Computed values

- orthorhombic barium strontium silicide (Ba3SrSi2) (Pmc21, orthorhombic): r2SCAN per-atom electron population of the occupied Ba(5p) states 6.0, centre of gravity of the occupied Ba 5p states with respect to the top of the valence band -13.81 eV, per-atom electron population of the occupied Si(3p) states 4.3, centre of gravity of the occupied Si 3p states with respect to the top of the valence band -0.84 eV
- tetragonal yttrium manganese palladium silicide (Y2MnPd3Si4) (P-4m2, tetragonal): r2SCAN per-atom electron population of the occupied Y(4d) states 2.1, Y 4d-band center vs. EF (occupied states) -2.70 eV, per-atom electron population of the occupied Mn(3d) states 5.6, Mn 3d-band center vs. EF (occupied states) -3.09 eV, per-atom electron population of the occupied Pd(4d) states 9.3, Pd 4d-band center vs. EF (occupied states) -4.01 eV
- cubic vanadium rhodium arsenide (V6RhAs) (Pm-3, cubic): r2SCAN per-atom electron population of the occupied V(3d) states 4.0, V 3d-band center vs. EF (occupied states) -1.82 eV, per-atom electron population of the occupied Rh(4d) states 8.1, Rh 4d-band center vs. EF (occupied states) -3.76 eV, per-atom electron population of the occupied As(4s) states 1.5, As 4s-band center vs. EF (occupied states) -12.77 eV
- cubic magnesium nickel phosphide (MgNi10P3) (Fm-3m, cubic): r2SCAN per-atom electron population of the occupied Ni(3d) states 8.9, Ni 3d-band center vs. EF (occupied states) -2.07 eV, per-atom electron population of the occupied P(3p) states 3.8, P 3p-band center vs. EF (occupied states) -5.88 eV
- hexagonal Zr6CoIn2 intermetallic (P-62m, hexagonal): r2SCAN per-atom electron population of the occupied In(5p) states 2.5, In 5p-band center vs. EF (occupied states) -2.06 eV
- tetragonal CaCrO10Si4 (P4/ncc, tetragonal): r2SCAN+U per-atom electron population of the occupied Cr(3d) states 4.4, centre of gravity of the occupied Cr 3d states with respect to the top of the valence band -0.76 eV, per-atom electron population of the occupied Si(3p) states 0.9, centre of gravity of the occupied Si 3p states with respect to the top of the valence band -6.78 eV, per-atom electron population of the occupied O(2p) states 5.2, centre of gravity of the occupied O 2p states with respect to the top of the valence band -4.78 eV
- orthorhombic La2Co9Al intermetallic (Cmmm, orthorhombic): r2SCAN per-atom electron population of the occupied La(5d) states 2.6, La 5d-band center vs. EF (occupied states) -2.83 eV, per-atom electron population of the occupied La(4f) states 0.2, La 4f-band center vs. EF (occupied states) -1.88 eV, per-atom electron population of the occupied Co(3d) states 7.7, Co 3d-band center vs. EF (occupied states) -2.63 eV
- Sc5CuGa4 (P4/mmm): r2SCAN per-atom electron population of the occupied Sc(3d) states 1.9, Sc 3d-band center vs. EF (occupied states) -1.91 eV, per-atom electron population of the occupied Cu(3d) states 9.7, Cu 3d-band center vs. EF (occupied states) -3.38 eV, per-atom electron population of the occupied Ga(4s) states 1.2, Ga 4s-band center vs. EF (occupied states) -6.68 eV
- tetragonal LuTaO4 (lutetium orthotantalate) (I41/a, tetragonal): r2SCAN per-atom electron population of the occupied O(2p) states 4.9, centre of gravity of the occupied O 2p states with respect to the top of the valence band -2.33 eV
- tetragonal nickel iridium germanide (Ni15IrGe4) (P4/mmm, tetragonal): r2SCAN per-atom electron population of the occupied Ni(3d) states 8.8, Ni 3d-band center vs. EF (occupied states) -2.13 eV, per-atom electron population of the occupied Ir(5d) states 8.0, Ir 5d-band center vs. EF (occupied states) -3.61 eV, per-atom electron population of the occupied Ge(4s) states 1.5, Ge 4s-band center vs. EF (occupied states) -9.91 eV
- rhombohedral HfZn3 intermetallic (R-3m, rhombohedral): r2SCAN per-atom electron population of the occupied Hf(5d) states 4.1, Hf 5d-band center vs. EF (occupied states) -2.01 eV, per-atom electron population of the occupied Zn(3d) states 9.9, Zn 3d-band center vs. EF (occupied states) -7.39 eV
- C12H13ClN2O3 (P21): r2SCAN+rVV10 per-atom electron population of the occupied N(2p) states 2.8, centre of gravity of the occupied N 2p states with respect to the top of the valence band -5.41 eV, per-atom electron population of the occupied Cl(3p) states 4.9, centre of gravity of the occupied Cl 3p states with respect to the top of the valence band -3.89 eV
- orthorhombic Sr2NiAu intermetallic (Amm2, orthorhombic): r2SCAN per-atom electron population of the occupied Ni(3d) states 9.2, Ni 3d-band center vs. EF (occupied states) -1.04 eV, per-atom electron population of the occupied Au(5d) states 9.8, Au 5d-band center vs. EF (occupied states) -4.86 eV
- cubic F6GeSn (Fm-3m, cubic): r2SCAN per-atom electron population of the occupied Sn(5s) states 1.9, centre of gravity of the occupied Sn 5s states with respect to the top of the valence band -2.56 eV, per-atom electron population of the occupied Sn(5p) states 0.6, centre of gravity of the occupied Sn 5p states with respect to the top of the valence band -4.95 eV, per-atom electron population of the occupied Ge(4s) states 0.5, centre of gravity of the occupied Ge 4s states with respect to the top of the valence band -8.87 eV
- tetragonal CuGaAl6 intermetallic (P4/mmm, tetragonal): r2SCAN per-atom electron population of the occupied Cu(3d) states 9.7, Cu 3d-band center vs. EF (occupied states) -3.88 eV, per-atom electron population of the occupied Ga(4s) states 1.2, Ga 4s-band center vs. EF (occupied states) -5.81 eV, per-atom electron population of the occupied Ga(4p) states 2.2, Ga 4p-band center vs. EF (occupied states) -4.36 eV
- hexagonal MgHfGa intermetallic (P63/mmc, hexagonal): r2SCAN per-atom electron population of the occupied Hf(5d) states 3.3, Hf 5d-band center vs. EF (occupied states) -2.04 eV, per-atom electron population of the occupied Ga(4s) states 1.3, Ga 4s-band center vs. EF (occupied states) -7.02 eV, per-atom electron population of the occupied Ga(4p) states 3.0, Ga 4p-band center vs. EF (occupied states) -2.71 eV
- Nb4GaC2Sb (P-6m2): r2SCAN per-atom electron population of the occupied Nb(4d) states 4.1, Nb 4d-band center vs. EF (occupied states) -3.30 eV, per-atom electron population of the occupied Ga(4s) states 1.1, Ga 4s-band center vs. EF (occupied states) -6.41 eV, per-atom electron population of the occupied Ga(4p) states 2.1, Ga 4p-band center vs. EF (occupied states) -2.73 eV
- trigonal calcium neptunium titanium oxide (CaNpTiO6) (P-31c, trigonal): r2SCAN+U per-atom electron population of the occupied O(2p) states 4.7, centre of gravity of the occupied O 2p states with respect to the top of the valence band -2.35 eV
- triclinic C9H4OF4 (P1, triclinic): r2SCAN+rVV10 per-atom electron population of the occupied F(2p) states 5.2, centre of gravity of the occupied F 2p states with respect to the top of the valence band -6.23 eV
- monoclinic CaY2Pd4Ga2 intermetallic (C2/m, monoclinic): r2SCAN per-atom electron population of the occupied Ga(4p) states 2.5, Ga 4p-band center vs. EF (occupied states) -2.66 eV
- orthorhombic CaIrGa3Al intermetallic (Pmma, orthorhombic): r2SCAN per-atom electron population of the occupied Al(3p) states 2.0, Al 3p-band center vs. EF (occupied states) -4.49 eV
- LaPd3Si (Imma): r2SCAN per-atom electron population of the occupied Si(3p) states 3.0, Si 3p-band center vs. EF (occupied states) -3.43 eV
- Th(SO4)2·9H2O (P21/m): r2SCAN+rVV10 per-atom electron population of the occupied Th(6d) states 1.3, centre of gravity of the occupied Th 6d states with respect to the top of the valence band -4.02 eV, per-atom electron population of the occupied Th(5f) states 0.5, centre of gravity of the occupied Th 5f states with respect to the top of the valence band -2.74 eV, per-atom electron population of the occupied H(1s) states 0.4, centre of gravity of the occupied H 1s states with respect to the top of the valence band -6.53 eV
- PbTi(PO4)2 (C2/c): r2SCAN per-atom electron population of the occupied P(3p) states 1.0, centre of gravity of the occupied P 3p states with respect to the top of the valence band -5.08 eV, per-atom electron population of the occupied O(2p) states 5.0, centre of gravity of the occupied O 2p states with respect to the top of the valence band -2.83 eV